Computed values

Formula  Symmetry  System  Method  Volume [Å³/atom]
ZnCd$_{5}$O$_{6}$  P$\bar{6}$m2  -  DFT (r2SCAN)  15
Ga$_{4}$SeS$_{3}$  P3m1  ε$_{biax}$ = +1.5% in the (0001) plane  PBE+D3(BJ)  23